DFT results

trigonal GaGeCN in P3m1, temperature: 300 | r²SCAN | highest principal lattice thermal conductivity (LTC) at 300 K from an r2SCAN phonon BTE calculation 187.61 W/m-K | mean κ_lat at 300 K with no phonon–isotope scattering (r2SCAN phonon BTE) 260.24 W/m-K | four-phonon scattering rate of heat-carrying phonons normalized to their total rate at 300 K (Boltzmann equation, r2SCAN functional) 2.9 % | cutoff MFP giving half of the total lattice thermal conductivity at 300 K by the BTE with the r2SCAN meta-GGA 457.2 nm | κ_lat along the a axis at 300 K from the phonon Boltzmann equation in r2SCAN 187.61 W/m-K | phonon thermal conductivity along b at 300 K from r²SCAN Boltzmann transport calculations 187.61 W/m-K
antifluorite magnesium germanide, temperature: 300 | r²SCAN | highest principal lattice thermal conductivity (LTC) at 300 K from an r2SCAN phonon BTE calculation 10.22 W/m-K | mean κ_lat at 300 K with no phonon–isotope scattering (r2SCAN phonon BTE) 10.95 W/m-K | 4-phonon to total scattering rate ratio τ_4ph⁻¹/τ_tot⁻¹ for heat-carrying modes at 300 K (r2SCAN) 8 % | cutoff MFP giving half of the total lattice thermal conductivity at 300 K by the BTE with the r2SCAN meta-GGA 14.6 nm | κ_lat along the a axis at 300 K from the phonon Boltzmann equation in r2SCAN 10.22 W/m-K | phonon thermal conductivity along b at 300 K from r²SCAN Boltzmann transport calculations 10.22 W/m-K; vs measured: thermal conductivity = 0.0628 W/(cm K)
YSi3O in P-3m1, temperature: 300 | r²SCAN+rVV10 | highest principal lattice thermal conductivity (LTC) at 300 K from an r2SCAN phonon BTE calculation 27.38 W/m-K | mean κ_lat at 300 K with no phonon–isotope scattering (r2SCAN phonon BTE) 22.36 W/m-K | four-phonon scattering rate of heat-carrying phonons normalized to their total rate at 300 K (Boltzmann equation, r2SCAN functional) 3.8 % | cutoff MFP giving half of the total lattice thermal conductivity at 300 K by the BTE with the r2SCAN meta-GGA 47.7 nm | κ_lat along the a axis at 300 K from the phonon Boltzmann equation in r2SCAN 27.38 W/m-K | phonon thermal conductivity along b at 300 K from r²SCAN Boltzmann transport calculations 27.38 W/m-K
KSrTiTaO6 in F-43m, temperature: 300, grain: 20 | r²SCAN | highest principal lattice thermal conductivity (LTC) at 300 K from an r2SCAN phonon BTE calculation 3.02 W/m-K | mean κ_lat at 300 K with no phonon–isotope scattering (r2SCAN phonon BTE) 3.03 W/m-K | four-phonon scattering rate of heat-carrying phonons normalized to their total rate at 300 K (Boltzmann equation, r2SCAN functional) 27.3 % | cutoff MFP giving half of the total lattice thermal conductivity at 300 K by the BTE with the r2SCAN meta-GGA 1.7 nm | κ_lat along the a axis at 300 K from the phonon Boltzmann equation in r2SCAN 3.02 W/m-K | phonon thermal conductivity along b at 300 K from r²SCAN Boltzmann transport calculations 3.02 W/m-K